Crystal	Space group	Functional	Result
CsTlCrCl₆	P312	r²SCAN+U+rVV10	size of the spin moment per thallium atom with spin-orbit interaction included 0.26 μ_B; size of the spin moment per chromium atom with spin-orbit interaction included 2.68 μ_B; total spin moment M_spin with spin–orbit coupling (SOC) 2.00 μB per formula unit
CsOsCl₆	R-3m	r²SCAN+rVV10	size of the spin moment per osmium atom with spin-orbit interaction included 1.54 μ_B
CeGdPt6	P4/mmm	r2SCAN meta-GGA	size of the spin moment per gadolinium atom with spin-orbit interaction included 6.98 μ_B
TlBiMn₂Cl₈	P-1	r²SCAN+U+rVV10	size of the spin moment per manganese atom with spin-orbit interaction included 4.40 μ_B
ZrTa₂Mn₉	R-3m	r2SCAN meta-GGA	size of the spin moment per tantalum atom with spin-orbit interaction included 0.19 μ_B
EuPaIr₂	Pmmn	r2SCAN meta-GGA	size of the spin moment per europium atom with spin-orbit interaction included 6.67 μ_B
Tl2FeCl4	P21	r²SCAN+U+rVV10	size of the spin moment per iron atom with spin-orbit interaction included 3.46 μ_B
nickel antimonide sulfide (NiSbS)	Pmn2₁	r2SCAN meta-GGA	size of the spin moment per nickel atom with spin-orbit interaction included 0.49 μ_B; total spin moment M_spin with spin–orbit coupling (SOC) 0.57 μB per formula unit
TlFeI₃	Pnma	r²SCAN+U+rVV10	size of the spin moment per iron atom with spin-orbit interaction included 3.62 μ_B
TlUCl₄	C2/c	r²SCAN+U	size of the spin moment per uranium atom with spin-orbit interaction included 2.51 μ_B; total spin moment M_spin with spin–orbit coupling (SOC) 2.91 μB per formula unit
MnRhPt₆	Fm-3m	r2SCAN meta-GGA	size of the spin moment per manganese atom with spin-orbit interaction included 4.15 μ_B
HfV₄Mn₅	P4/mmm	r2SCAN meta-GGA	size of the spin moment per hafnium atom with spin-orbit interaction included 0.57 μ_B; size of the spin moment per vanadium atom with spin-orbit interaction included 2.05 μ_B; total spin moment M_spin with spin–orbit coupling (SOC) 3.47 μB per formula unit
TlGdZnS₃	Cmcm	r²SCAN+rVV10	size of the spin moment per gadolinium atom with spin-orbit interaction included 6.93 μ_B
HfTiCu₂	Pmmn	r2SCAN meta-GGA	size of the spin moment per hafnium atom with spin-orbit interaction included 0.18 μ_B; size of the spin moment per titanium atom with spin-orbit interaction included 0.81 μ_B; total spin moment M_spin with spin–orbit coupling (SOC) 1.53 μB per formula unit
copper(II) hexafluoroantimonate (CuSb₂F₁₂)	P-1	r²SCAN+rVV10	size of the spin moment per copper atom with spin-orbit interaction included 0.80 μ_B
Sr2AgNpO6	C2/m	r2SCAN meta-GGA	size of the spin moment per silver atom with spin-orbit interaction included 0.40 μ_B; size of the spin moment per neptunium atom with spin-orbit interaction included 1.00 μ_B
RbCmP₄O₁₂	C2/c	r2SCAN meta-GGA	absolute local spin moment on curium including SOC 6.35 μ_B; total spin moment M_spin with spin–orbit coupling (SOC) 6.84 μB per formula unit
Fe₃Ir₃Si₂	R3m	r2SCAN meta-GGA	size of the spin moment per iridium atom with spin-orbit interaction included 0.51 μ_B; total spin moment M_spin with spin–orbit coupling (SOC) 10.37 μB per formula unit
FrTi₃F₉	C2/m	r²SCAN+U	size of the spin moment per titanium atom with spin-orbit interaction included 0.95 μ_B; total spin moment M_spin with spin–orbit coupling (SOC) 4.00 μB per formula unit
Ba₂CuTaS₆	P-3m1	r2SCAN meta-GGA	size of the spin moment per copper atom with spin-orbit interaction included 0.34 μ_B
Bi₆RuO₁₂	P-1	r2SCAN meta-GGA	size of the spin moment per ruthenium atom with spin-orbit interaction included 1.04 μ_B
Sr2NiUO6	P21/c	r²SCAN+U	size of the spin moment per nickel atom with spin-orbit interaction included 1.69 μ_B
LiLa2WO6	P21/c	r²SCAN+U	size of the spin moment per tungsten atom with spin-orbit interaction included 0.40 μ_B
SrPbMnCl₆	P-31c	r²SCAN+U+rVV10	size of the spin moment per manganese atom with spin-orbit interaction included 4.49 μ_B
Ba₂AcNpS₆	P2₁/c	r²SCAN+rVV10	size of the spin moment per neptunium atom with spin-orbit interaction included 2.14 μ_B
TlPu₂F₈	C2/m	r²SCAN+U	size of the spin moment per plutonium atom with spin-orbit interaction included 3.87 μ_B; total spin moment M_spin with spin–orbit coupling (SOC) 8.68 μB per formula unit
Ba₂EuPtO₆	Fm-3m	r2SCAN meta-GGA	size of the spin moment per europium atom with spin-orbit interaction included 5.85 μ_B; size of the spin moment per platinum atom with spin-orbit interaction included 0.26 μ_B; total spin moment M_spin with spin–orbit coupling (SOC) 5.21 μB per formula unit
HfCr₂Ga₄	I4/mmm	r2SCAN meta-GGA	size of the spin moment per chromium atom with spin-orbit interaction included 2.97 μ_B
CuIBr₃	P-1	r²SCAN+rVV10	size of the spin moment per copper atom with spin-orbit interaction included 0.46 μ_B
LiBiCu2F8	I422	r²SCAN+U	size of the spin moment per copper atom with spin-orbit interaction included 0.79 μ_B
CuMoTeO₆	P2₁2₁2	r²SCAN+U+rVV10	size of the spin moment per copper atom with spin-orbit interaction included 0.74 μ_B; total spin moment M_spin with spin–orbit coupling (SOC) 1.00 μB per formula unit
Ni₇UO₂(BO₄)₂(BO₃)₂	Pnnm	r²SCAN+U	size of the spin moment per nickel atom with spin-orbit interaction included 1.68 μ_B